Calculated properties

LaB₆(111) [Pm3̄m] with a Sn(101) [I4₁/amd] overlayer by r2SCAN+rVV10 => work of separation W_sep 0.981 J/m^2, shortest nearest-neighbour distance across the interface 2.41 angstrom, contact potential difference 0.167 eV